Simulation summary

Crystal & Space group & Theory & Remark & Electron band mass [m_e] \\
\hline
orthorhombic Zr3Mn3Co3Si2Ge & No. 44 & r2SCAN+rVV10 & doubtful & 1.36 \\
monoclinic Cs2Zn2SnTe4 & No. 12 & HSE & doubtful & 0.36 \\
tetragonal RbCsZnO2 & No. 107 & r2SCAN+D3(BJ) & - & 0.55 \\
hexagonal CsNaS & No. 187 & vdW-DF-cx & - & 0.29 \\
rhombohedral FrRb2Ag3P2 & No. 166 & MS2 & - & 0.30 \\
rhombohedral ordered AlAs0.25Sb0.75 & No. 160 & TPSS & - & 0.13 \\
hexagonal Hf2N2Se & No. 194 & LMBJ & - & 0.45 \\
Y2Si3N6 & C2/m & vdW-DF-C09 & - & 0.76 \\